LAK on r2SCAN geometries gives Cl-doped wurtzite CdS (P6₃mc) with Cl on 1.39% of the S sites (2.8×10²⁰ cm⁻³) (periodic array of neutral dopants, at the undoped r2SCAN+rVV10 lattice, no spin-orbit coupling) (remark: the same calculation in HSE06 missed its lab check) a m*_opt ∥ c (undoped host, rigid bands, same n) of 0.300 m_e and a Drude effective mass transverse to the c axis of the dopant-free host with the same number of electrons in rigid bands of 0.325 m_e. LAK on r2SCAN+rVV10 geometries predicts that Sb-substituted 2H-MoS₂ (P63/mmc, 1% of S replaced, N_Sb = 3.7×10²⁰ cm⁻³) (bulk layered crystal, periodic array of neutral dopants, at the undoped r2SCAN+rVV10 lattice, no spin-orbit coupling) (remark: the same calculation in HSE06 missed its lab check) has an optical effective mass along c of the undoped host in the rigid-band approximation at the same hole concentration of 0.886 m_e and a rigid-band in-plane (⊥ c) optical effective mass of the undoped host at the same hole density of 0.736 m_e. TASK on r2SCAN geometries predicts that α-Ga2O3 (R-3c) with Zr on 3.12% of the Ga sites (1.3×10²¹ cm⁻³) (periodic array of neutral dopants, at the undoped r2SCAN lattice, no spin-orbit coupling) (remark: the same calculation in HSE06 missed its lab check) has a m*_opt ∥ c (undoped host, rigid bands, same n) of 0.465 m_e and a Drude effective mass transverse to the c axis of the dopant-free host with the same number of electrons in rigid bands of 0.438 m_e. LAK on r2SCAN geometries predicts that R3m-phase InGaZnO₄ doped on the Zn site at B/(B + Zn) = 11.1 at.% (1.4×10²¹ B atoms/cm³) (crystal with Ga and Zn in separate layers, periodic array of neutral dopants, at the undoped r2SCAN lattice, site symmetry m, no spin-orbit coupling) (remark: the same calculation in HSE06 missed its lab check; another form is close in energy, and other methods may prefer it) has a m*_opt ∥ c (undoped host, rigid bands, same n) of 0.518 m_e and a Drude effective mass transverse to the c axis of the dopant-free host with the same number of electrons in rigid bands of 0.444 m_e. r2SCAN meta-GGA gives heavily zinc-doped InAlP₂ (P-4m2) with 12.5% aluminum-site substitution (1.4×10²¹ cm⁻³) (ordered alloy, periodic array of neutral dopants, at the undoped r2SCAN lattice, no spin-orbit coupling) (remark: the same calculation in HSE06 missed its lab check) an optical effective mass along c of the undoped host in the rigid-band approximation at the same hole concentration of 0.723 m_e and a rigid-band in-plane (⊥ c) optical effective mass of the undoped host at the same hole density of 0.680 m_e. TASK on r2SCAN+rVV10 geometries gives As-substituted γ-InSe (R3m, 6.25% As on the Se site, 1.1×10²¹ cm⁻³) (bulk layered crystal, periodic array of neutral dopants, site beside 3 In (in its layer's lower half, along z), at the undoped r2SCAN+rVV10 lattice, site symmetry 3m, no spin-orbit coupling) (remark: the same calculation in HSE06 missed its lab check; another form is close in energy, and other methods may prefer it) an optical effective mass along c of the undoped host in the rigid-band approximation at the same hole concentration of 0.356 m_e and a rigid-band in-plane (⊥ c) optical effective mass of the undoped host at the same hole density of 1.32 m_e. TASK on r2SCAN geometries gives InN (P63mc) with Ge on 2.78% of the In sites (8.9×10²⁰ cm⁻³) (periodic array of neutral dopants, at the undoped r2SCAN lattice, no spin-orbit coupling) (remark: the same calculation in HSE06 missed its lab check) a m*_opt ∥ c (undoped host, rigid bands, same n) of 0.367 m_e and a Drude effective mass transverse to the c axis of the dopant-free host with the same number of electrons in rigid bands of 0.403 m_e. r2SCAN meta-GGA predicts that R3m InGaZnO₄ with Ge substituted for 4% of the In atoms (4.9×10²⁰ cm⁻³) (crystal with Ga and Zn in separate layers, periodic array of neutral dopants, at the undoped r2SCAN lattice, no spin-orbit coupling) (remark: the same calculation in HSE06 missed its lab check) has a m*_opt ∥ c (undoped host, rigid bands, same n) of 0.355 m_e and a Drude effective mass transverse to the c axis of the dopant-free host with the same number of electrons in rigid bands of 0.354 m_e. TASK on r2SCAN geometries gives Ga_Zn-doped Zn₂SnO₄ (P₄₁₂₂) at 12.5% site fraction, 3.1×10²¹ Ga/cm³ (periodic array of neutral dopants, site beside 6 O, at the undoped r2SCAN lattice, site symmetry 2, no spin-orbit coupling) (remark: the same calculation in HSE06 missed its lab check; another form is close in energy, and other methods may prefer it) a m*_opt ∥ c (undoped host, rigid bands, same n) of 0.599 m_e and a Drude effective mass transverse to the c axis of the dopant-free host with the same number of electrons in rigid bands of 0.630 m_e. r2SCAN meta-GGA predicts that InN:S (P6₃mc) with [S] = 4.5×10²⁰ cm⁻³ (1.39% of N sites) (periodic array of neutral dopants, at the undoped r2SCAN lattice, no spin-orbit coupling) (remark: the same calculation in HSE06 missed its lab check) has a m*_opt ∥ c (undoped host, rigid bands, same n) of 0.314 m_e and a Drude effective mass transverse to the c axis of the dopant-free host with the same number of electrons in rigid bands of 0.344 m_e. r2SCAN meta-GGA gives P-4m2 InAlP₂ with 6.8×10²⁰ Zn atoms/cm³ occupying 6.25% of the Al positions (ordered alloy, periodic array of neutral dopants, at the undoped r2SCAN lattice, no spin-orbit coupling) (remark: the same calculation in HSE06 missed its lab check) an optical effective mass along c of the undoped host in the rigid-band approximation at the same hole concentration of 0.747 m_e and a rigid-band in-plane (⊥ c) optical effective mass of the undoped host at the same hole density of 0.625 m_e. r2SCAN on r2SCAN+rVV10 geometries predicts that Cl-doped 2H-WSe₂ (P63/mmc, 6.25% of Se sites substituted, 2.0×10²¹ cm⁻³) (bulk layered crystal, periodic array of neutral dopants, at the undoped r2SCAN+rVV10 lattice, no spin-orbit coupling) (remark: the same calculation in HSE06 missed its lab check) has a m*_opt ∥ c (undoped host, rigid bands, same n) of 0.604 m_e and a Drude effective mass transverse to the c axis of the dopant-free host with the same number of electrons in rigid bands of 0.652 m_e. HSE06 on r2SCAN+rVV10 geometries gives Sb-doped 2H-WSe₂ (P63/mmc, 6.25% of Se sites substituted, 2.0×10²¹ cm⁻³) (bulk layered crystal, periodic array of neutral dopants, at the undoped r2SCAN+rVV10 lattice, no spin-orbit coupling) (remark: this method missed its lab check) an optical effective mass along c of the undoped host in the rigid-band approximation at the same hole concentration of 1.50 m_e and a rigid-band in-plane (⊥ c) optical effective mass of the undoped host at the same hole density of 0.687 m_e. TASK on r2SCAN geometries gives Br-doped wurtzite CdS (P6₃mc) with Br on 1.39% of the S sites (2.8×10²⁰ cm⁻³) (periodic array of neutral dopants, at the undoped r2SCAN+rVV10 lattice, no spin-orbit coupling) (remark: the same calculation in HSE06 missed its lab check) a m*_opt ∥ c (undoped host, rigid bands, same n) of 0.306 m_e and a Drude effective mass transverse to the c axis of the dopant-free host with the same number of electrons in rigid bands of 0.346 m_e.